Task: estimate the r2SCAN+rVV10 result for Si2H6 on a (2×1)-O overlayer at threefold hollows on Mo(110), θ_O = 1/2 ML (not dissociated, surface concentration 0.89E14 cm-2) (remark: not checked against measurements; partly dissociated, with a bond stretched by over 18%).
Answer: electronic adsorption energy ΔE_ads, exothermic negative -1.86 eV

Q: What does HSE06-D3//r2SCAN+rVV10 give for H2S on hydroxylated β-Ga2O3(010) (5.8 terminal and 5.8 bridging OH per nm²) (not dissociated, surface concentration 0.73E14 cm-2) (remark: not checked against measurements)?
A: The electronic adsorption energy ΔE_ads, exothermic negative is -0.59 eV.

Task: estimate the RPBE-D3//r2SCAN+rVV10 result for adsorbed C2H6 on β-Si3N4(0001) with surface densities of 6.0 nm⁻² OH and 6.0 nm⁻² NH (not dissociated, surface concentration 0.67E14 cm-2) (remark: not checked against measurements; the surface is metastable, as it has a lower form).
Answer: electronic adsorption energy ΔE_ads, exothermic negative -0.25 eV

Q: What does RPBE-D3//r2SCAN+rVV10 give for Mo(NtBu)2(NMe2)2 adsorbed on amorphous SiO2 with 2.1 OSiMe3 and 2.1 OH per nm² (not dissociated, surface concentration 0.69E14 cm-2) (remark: not checked against measurements; one small patch, and a learned potential made the glass; the surface is metastable, as it has a lower form)?
A: The electronic adsorption energy ΔE_ads, exothermic negative is -0.88 eV.

Q: What does RPA@PBEsol//r2SCAN+rVV10 give for H2O adsorbate on a hydroxylated α-Al2O3(0001) surface with a bridging OH coverage of 15.3 per nm² (not dissociated, surface concentration 0.73E14 cm-2) (remark: not checked against measurements)?
A: The electronic adsorption energy ΔE_ads, exothermic negative is -0.49 eV.

Q: What does rev-vdW-DF2//r2SCAN+rVV10 give for HfCp2Me2 adsorbed on amorphous HfO2 with 6.7 OH per nm² (not dissociated, surface concentration 0.84E14 cm-2) (remark: not checked against measurements; one small patch, and a learned potential made the glass)?
A: The electronic adsorption energy ΔE_ads, exothermic negative is -1.01 eV.

Q: What does r2SCAN+rVV10 give for hexafluoroacetylacetone (enol) adsorbed on bare monoclinic ZrO2(-111) (not dissociated, surface concentration 0.75E14 cm-2) (remark: not checked against measurements; at best metastable, as a reacted form is lower in r2SCAN+rVV10)?
A: The electronic adsorption energy ΔE_ads, exothermic negative is -2.46 eV.

Q: What does r2SCAN+rVV10 give for InMe3 adsorbed on Ir(111), with a quarter layer of O in fcc hollows (2×2) (coverage 0.98 per nm², intact) (remark: not checked against measurements; at best metastable, as a reacted form is lower in r2SCAN+rVV10)?
A: The electronic adsorption energy ΔE_ads, exothermic negative is -1.23 eV.

Q: What does rev-vdW-DF2//r2SCAN+rVV10 give for Ta(NtBu)(NEt2)3 adsorbed on Si(100)-(2×1), with one H on each dimer atom (coverage 0.42 per nm², intact) (remark: not checked against measurements)?
A: The electronic adsorption energy ΔE_ads, exothermic negative is -0.72 eV.

Q: What does rev-vdW-DF2 give for CH3N(CH3)CH2CH2NCH2 adsorbed on Ni/Si-terminated NiSi(111) (remark: this method missed its lab check)?
A: The adsorbate binding energy (negative = attractive) is -2.78 eV and the formation energy E_f with respect to gaseous CH4, NH3 and H2 is 3.41 eV.

Task: estimate the r2SCAN+rVV10//rev-vdW-DF2 result for SiH3Cl adsorbed on Si-terminated NiSi2(111) precovered with 2.6 dmap per nm² (1.54 nm² cell, dmap: 1-dimethylamino-2-propoxide) (remark: the same calculation in rev-vdW-DF2 missed its lab check on clean surfaces; an adsorbed state may be short-lived).
Answer: adsorbate binding energy (negative = attractive) -0.55 eV

Q: What does optB88-vdW//rev-vdW-DF2 give for SiBr3CH3* on Si-terminated t-WSi2(112) (remark: the same calculation in rev-vdW-DF2 missed its lab check)?
A: The adsorbate binding energy (negative = attractive) is -0.64 eV and the reaction energy of formation from gaseous CH4, SiH4, HBr and H2 is -2.96 eV.

Task: estimate the rev-vdW-DF2 result for H2 adsorbed on Ru(0001) precovered with 1.3 chd per nm² (1.59 nm² cell, chd: 1,3-cyclohexadiene) (remark: this method missed its lab check on clean surfaces; the search may have missed a lower arrangement of the layer).
Answer: adsorbate binding energy (negative = attractive) -0.47 eV

Q: What does RPBE give for CH3 adsorbed on bare CoSi2(111), ending in a Si-Co-Si trilayer (coverage 0.91 per nm², intact) (remark: not checked against measurements)?
A: The electronic adsorption energy ΔE_ads, exothermic negative is -2.06 eV.

Task: estimate the RPBE-D3//r2SCAN+rVV10 result for SiH4 adsorbed on bare wurtzite ZnO(10-10) (coverage 0.75 per nm², intact) (remark: not checked against measurements; at best metastable, as a reacted form is lower in r2SCAN+rVV10).
Answer: electronic adsorption energy ΔE_ads, exothermic negative -0.53 eV

Q: What does r2SCAN+rVV10//rev-vdW-DF2 give for CH3CH2CH3 on the mixed nitrogen/titanium-terminated TiN (100) surface (remark: the same calculation in rev-vdW-DF2 missed its lab check)?
A: The adsorbate binding energy (negative = attractive) is -0.43 eV and the ΔE_form (ref. CH4(g) and H2(g)) is 1.08 eV.

Task: estimate the ωB97M-V//r2SCAN+rVV10 result for adsorbed H atom on the bare (10-10) surface of AlN (θ = 1.08 nm⁻²) (remark: not checked against measurements).
Answer: electronic adsorption energy ΔE_ads, exothermic negative -2.36 eV and adsorption energy relative to ½ H2 -0.01 eV

Q: What does r2SCAN+rVV10//rev-vdW-DF2 give for RhCl(CO)2 adsorbed on Rh(111) with a precoverage of 6.0 NH nm⁻² (surface cell area 1.01 nm²) (remark: the same calculation in rev-vdW-DF2 missed its lab check on clean surfaces; the layer rearranges into a higher form than its reference, and a lower one may exist; the slab's lower magnetic state isn't used)?
A: The adsorbate binding energy (negative = attractive) is -3.60 eV and the change in adsorbate binding energy from the clean surface (positive = weakened, negative = strengthened) is 0.54 eV.

Task: estimate the RPBE//rev-vdW-DF2 result for Ni(EtCp)2 adsorbed on Ni(111) (remark: the same calculation in rev-vdW-DF2 missed its lab check).
Answer: adsorbate binding energy (negative = attractive) 0.13 eV and formation energy w.r.t. Ni(s) + CH4(g) + H2(g) 17.14 eV

Q: What does HSE06-D3//r2SCAN+rVV10 give for NO on the hydroxylated (001) facet of anatase-phase TiO2 carrying 4.7 terminal OH groups per nm² (not dissociated, surface concentration 0.78E14 cm-2) (remark: not checked against measurements; the real surface's reconstruction is left out)?
A: The electronic adsorption energy ΔE_ads, exothermic negative is -0.20 eV.

Q: What does HSE06-D3//r2SCAN+rVV10 give for HfF4 on 4H-SiC(0001) terminated by one OH group per surface Si atom (not dissociated, surface concentration 1.02E14 cm-2) (remark: not checked against measurements; an idealized termination)?
A: The electronic adsorption energy ΔE_ads, exothermic negative is -1.76 eV.